Computed values

We ran HSE06 on an N atom (bonded to 2 Si at 1.69 to 1.73 Å with an angle of 118°; 0.0 Å from the defect's centre; 4.5 Å into the amorphous Si3N4 from the interface) at an N dangling bond (backed by two Si) (charge +1; spin moment 2 μB; 4.5 Å into the amorphous Si3N4 from the interface) in a stack of SiO2/Si3N4 interface (remark: one small model of the interface; its carriers may lie in a trap of the stack's own; this charge may be bound only by the small cell) and found that its net charge on N from ground-state IAO population analysis is -0.79 e.
When the reaction chd* → cyclo[CH2CHCHCHCHCH]* + H* on Ru(0001) precovered with 1.3 PhEt per nm² (1.59 nm² cell, PhEt: ethylbenzene, chd: 1,3-cyclohexadiene) is calculated with r²SCAN+rVV10//rev-vdW-DF2 (remark: the same calculation in rev-vdW-DF2 missed its lab check on clean surfaces' barriers; the top lies below the separated reactants or products), the reaction barrier measured from the adsorbed reactant is -0.01 eV.
When the band of the Hf-Cl stretch of Cl bonded to Hf (mixed with the Hf-O stretch of OH bonded to Hf and Si; the lower in wavenumber of 2 such; one mode per cell) at the reacting site after the step O-HfCl3* + MeOH → O-HfCl2(OMe)* + HCl (earlier: HfCl4 binds at O-H and loses Cl as HCl) on low-cristobalite SiO2(101) (single-silanol coverage: 4.9 nm⁻²) (cell covering 1.6 square nanometres) is calculated with r²SCAN+rVV10 (remark: such values missed their lab check in r2SCAN+rVV10; the product may have lower forms; less sure, as it couples to atoms that were held), the harmonic frequency ω is 332 cm^-1 and the harmonic vibrational frequency upon H-to-D isotopic substitution is 320 cm^-1.
When K migration by the vacancy mechanism in TiB2 in P6/mmm (on Ti's site, paired with a vacancy of Ti) is calculated with r²SCAN (remark: this method missed its lab check; may not be converged with the cell's size), the diffusion activation energy at constant vacancy concentration is 5.37 eV.
We ran r²SCAN+rVV10 on a wurtzite Zn0.67Mg0.33O(0001) film sandwiched between Ti-terminated TiC(111) electrodes under short-circuit conditions (8 cation layers thick, ordered alloy with zigzag minority-cation chains, rock-salt TiC strained to match the film, single domain) (remark: not checked against measurements) and found that its algebraically smaller principal strain of the electrode made commensurate with the film (compression negative) is 6.0 % and its maximum in-plane principal strain applied to the electrode to match the film (positive for tension) is 6.1 %.
We ran HSE06 on r²SCAN geometries on an O atom (bonded to 5 In at 2.19 to 2.41 Å) in amorphous 4:1:1 indium-gallium-zinc oxide (defect-free, melt-quenched sample 6) (remark: such values missed their lab check; a learned potential made the glass) and found that its ¹⁷O quadrupolar coupling constant C_Q is 2.43 MHz.
When an unsupported Ø 0.8 nm nanowire with [100] axial orientation, made of ditungsten nitride in I41/amd, no. 141 (18 atoms per unit cell, composition W12N6) is calculated with RPBE on rescaled r²SCAN geometries (remark: this method missed its lab check on elements' work functions; partly reconstructed from the ideal cut), the work function is 4.01 eV.
We ran RPBE on r²SCAN geometries on Ca on Mo's site in MoSi2 in I4/mmm (rich limits set by the pure elements or spontaneous vacancies, ignoring other compounds) (remark: not checked against measurements; may not be converged with the cell's size) and found that its solution energy of Ca under Mo-rich conditions, relative to bulk Ca is 4.46 eV and its solution energy of Ca under Si-rich conditions, relative to bulk Ca is 3.08 eV.
We ran LAK on r²SCAN geometries on rhombohedral InGaZnO4 (R3m) with Pb substituting for 11.1% of the Zn (1.4×10²¹ dopants per cm³) (gallium and zinc occupying different crystal layers, neutral dopant superlattice, r2SCAN cell parameters of the undoped host, SOC excluded) (remark: not checked against measurements) and found that its VBM shift upon doping, with host-core alignment is -0.085 eV, its valence-band-edge spectral weight after doping is 88 % and its Pb share of the VB edge is 0.4 %.
When an N atom (bonded to 2 C and Si, and to Hf of the surface) of intact adsorbed SiH3(NEt2) on hydroxylated monoclinic HfO2(-111) surface (2.3 terminal OH/nm², 2.3 bridging OH/nm²) (coverage = 0.76/nm2) is calculated with PBEsol ΔSCF on r²SCAN+rVV10 geometries (remark: its lab check passed, but had no case like this), the N 1s core-level binding energy (CLBE, from the surface's pre-adsorption vacuum level, aligned to one measured peak) is 403.17 eV.
When rutile TiO2 with 4 Sb for Ti and 1 Ti vacancy in 16 formula units (lowest arrangement found, stress-free, space group C2/m, the ideal rutile cell's axes a ≤ b, single domain at 0 K and fixed strain) is calculated with PBEsol (remark: the same calculation in r2SCAN+rVV10 missed its lab check; the rutile cell can't hold a distortion that may lower it; a very soft mode makes the permittivity uncertain along one axis; functionals disagree over twofold along one direction; undoped rutile TiO2 comes out much too soft), the mean zero-frequency dielectric permittivity ε(0) is 247, the static dielectric tensor component ε_aa is 320, the static dielectric constant along b is 349 and the zero-frequency relative permittivity for E ∥ c is 71.8.
When the Mn_i defect in vanadium aluminium carbide in P63/mmc, no. 194 is calculated with PBEsol on r²SCAN geometries (remark: not checked against measurements), the dissolution energy of Mn, referenced to bulk Mn is 3.42 eV.
We ran r²SCAN on the nearest metal to an H on metal at an O vacancy holding one H (charge -1; with two electrons trapped on metals) in amorphous 1:3:2 indium-gallium-zinc oxide (remark: such values missed their lab check; a learned potential made the glass; some sites may ionize in a larger cell; some sites include a lasting rearrangement of the glass; most sites are probably less stable than at charge +1) and found that its absolute ⁷¹Ga C_Q (mean of 15 sites where that metal is Ga) is 19.8 MHz, its ⁷¹Ga QCC magnitude (C_Q), min. of 15 sites where the metal is Ga is 8.8 MHz, its max abs(C_Q) of ⁷¹Ga for 15 sites with Ga as that atom is 31.9 MHz, its 1σ spread in the absolute ⁷¹Ga quadrupole coupling constant C_Q across 15 sites where the atom is Ga is 7.5 MHz, its ⁷¹Ga mean absolute C_Q over 11 sites bonded to 3 O and 1 H is 21.5 MHz and its ⁷¹Ga mean absolute C_Q over 4 sites bonded to 4 O and 1 H is 15.0 MHz.
We ran PBEsol on HSE06 geometries on Mo on Zn's site in wurtzite ZnO in P63mc (charge +3, spin 1/2, about Cs symmetry, nucleus: O with 3 Zn at 1.95 to 1.98 Å and 1 Mo at 2.16 Å, 2.16 Å from the atom with the most spin) and found that its isotropic part of the ¹⁷O hyperfine tensor is 1.69 MHz, its ¹⁷O anisotropic HFCC A_aniso (A∥ = A_iso + 2A_aniso) is -1.61 MHz and its integrated spin magnetization in the atom's Voronoi volume is 0.018 electrons.
We ran HSE06 on r²SCAN geometries on a Ga atom (with a share of the trapped electrons; neighbours O at 1.90, 1.90, 1.93 and 1.95 Å; nearest metal In at 2.96 Å; 1.85 Å from the defect) at an O vacancy (charge 0; the missing O was bonded to 3 In and 1 Ga; nearest metals In at 1.7 Å, Ga at 1.8 Å, In at 2.2 Å, In at 2.6 Å and Ga at 3.0 Å) in amorphous indium-gallium oxide (1:1 In:Ga) (remark: such values missed their lab check; a learned potential made the glass) and found that its C_Q (e²qQ/h) of ⁷¹Ga is -9.8 MHz and its asymmetry η_Q of the quadrupole coupling tensor is 0.65.
When neodymium-doped HfO2 in the polar Pca2_1 phase, Nd on 6.25% of cation sites with compensating V_O on 1.56% of O sites ((001) layer under equibiaxial strain of 0%, one Hf30Nd2O63 special quasi-random cell, domain-wall-free polarization reversal through the tetragonal phase) is calculated with r²SCAN+rVV10 (remark: not checked against measurements; the tetragonal structure is distorted), the energy barrier to polarisation reversal, ΔE_b is 68.7 meV per formula unit, the ΔE between final and initial polarization states, E_final − E_initial, with dopants kept on their original sites is 35.9 meV per formula unit and the P_s along c (ΔP/2) is 48.4 μC cm⁻².